Simulation summary

HSE06@PBE predicts that the (11-20) surface of K2PtC2 (P-3m1, No. 164) (slab thickness = 7.6 Å) has a theoretical band gap of 1.14 eV.